First-principles data

We ran GGA-PBEsol on monoclinic HfTaW4C4 (P2/m) and found that its formation energy is -0.4 eV/atom.
When trigonal Ti2Si3C5 (P3m1) (in the unit cell of W2Si3C5) is calculated with MACE-MPA-0 (machine-learned potential), the wavenumber of the lowest-lying optical phonon at the Brillouin zone centre (negative if imaginary) is 88.51 cm⁻¹.
We ran GFN1-xTB (tight binding) on Al3PAs2 (I-4m2) (-0.8% biaxial strain in the (110) plane) and found that its V/N is 21 Å³ per atom.
When rhombohedral ZnGaSbTe (R3m) is calculated with r²SCAN, the harmonic average of the effective mass of holes over crystal directions is 0.131 mₑ.
When monoclinic Sc2GaAlN4 (P2/m) is calculated with PET-OMat-S (machine-learned potential), the wavenumber of the lowest-lying optical phonon at the Brillouin zone centre (negative if imaginary) is 133.6 cm⁻¹.
When hexagonal LuHBr2 (P63/mmc) is calculated with rVV10, the V/N is 21 Å³ per atom.
We ran HSE06 on orthorhombic Hf2GaP (Cmcm) and found that its wavenumber of the lowest-lying optical phonon at the Brillouin zone centre (negative if imaginary) is 58.29 cm⁻¹.
When cubic Be3HgTe4 (P-43m) ((110) plane strained biaxially by +1.5%) is calculated with LDA, the wavenumber of the lowest-lying optical phonon at the Brillouin zone centre (negative if imaginary) is 52.58 cm⁻¹.